With r²SCAN, we obtain for Sc$_2$SnI$_2$ in R$\bar{3}$m (remark: without spin-orbit coupling) a calculated band gap of 0.00 eV. Calculations on GaAsSe in Pnma with HSE06 yield a calculated band gap of 1.71 eV.